{"formula": "alpha′-Ag3In", "sg": "Pm-3m", "xc": "HSE06", "density of states N(E) averaged over approximately EF ± 0.2 eV [states/eV per atom]": 0.245, "mean magnitude of the group velocity on the Fermi surface [10⁵ m/s]": 14.24}